[r²SCAN ΔSCF on r²SCAN+rVV10 geometries] OH-terminated α-cristobalite SiO2(101) bearing 4.9 single Si–OH groups per square nanometer, Cu atom (in CHCuO2; bonded to 2 O and C, and to 2 O of the surface) of the adsorbed product of the step O-Cu(hfac)* + HCOOH → O-Cu(O2CH)* + Hhfac (earlier: Cu(hfac)2 binds at O-H and loses hfac as Hhfac), coverage 0.61 per nm² (remark: not checked against measurements; the product may have lower forms; about the mean of a spin-split line; less sure for a transition metal in a compound): initial-state part of the Cu 2p3/2 shift (relative to Cu bonded to 2 O and 2 C in gaseous Cu(hfac)(vtms)) = 1.56 eV